Computed values

When crystalline AgTi on amorphous HfSiO4, with 7 O/nm² at the interface is calculated with DFT-r2SCAN (remark: a learned potential made the glass; this method failed its lab check), the effective work function (EWF) is 4.284 eV.

We ran DFT-r2SCAN on crystalline VC on amorphous Al2O3 (remark: a learned potential made the glass; this method failed its lab check) and found that its effective work function (EWF) is 4.810 eV.

When CoNi on amorphous ZrO2 is calculated with DFT-r2SCAN (remark: a learned potential made the glass; this method failed a lab check: effective work function on HfO₂), the effective work function (EWF) is 4.431 eV.

We ran DFT-r2SCAN on largely disordered Cd3Ru on amorphous ZrO2, with 7 O/nm² at the interface (remark: a learned potential made the glass; this method failed its lab check) and found that its effective work function (EWF) is 4.746 eV.